Computed values

An O atom (bonded to 2 In and 1 Ga; 3.85 Å from the defect) at interstitial H (charge -1; as a hydroxyl; nearest metals Ga at 2.2 Å, Zn at 2.4 Å, Ga at 2.4 Å, In at 2.9 Å and Ga at 3.0 Å) in am-InGaZnO4 was studied in r2SCAN (remark: not checked against measurements; a learned potential made the glass; metals trap two of the electrons, and in HSE06 such forms are almost never as stable as charge +1; includes a lasting rearrangement of the glass; without the cell's charged background, about 0.2 eV higher per unit of positive charge; with the core hole its sign may differ), where its initial-state O 1s binding energy relative to the average for oxygen in the defect-free film equals 0.18 eV and its initial-state ΔBE(O 1s) vs. the same atom without the defect equals 0.18 eV.